DFT results

Task: estimate the r2SCAN+rVV10//rev-vdW-DF2 result for the dissociation of adsorbed Cp2MoH2 into adsorbed CpMoH2 and Cp on the Mo(321) surface bearing 10.8 O per square nanometre (1.67 nm² of surface per periodic cell) (remark: the same calculation in rev-vdW-DF2 missed its lab check on clean surfaces' barriers; the saddle has no imaginary mode on a rigid slab).
Answer: energy of the transition state relative to the gas-phase reactant -2.47 eV and energy of the transition state less that on the clean surface, both relative to the gas 2.59 eV

Q: What does RPBE//rev-vdW-DF2 give for the dissociation of adsorbed CH$_3$CH(CH$_3$)OH into CH$_3$CH(CH$_2$)OH* and H* on Ru(0001) bearing 1.3 2,3-dimethyl-1,3-butadiene per nm² (1.59 nm² cell, dmbd: 2,3-dimethylbutadiene) (remark: any barrier to entering the layer is left out)?
A: The energy of the transition state relative to the gas-phase reactant is 1.27 eV.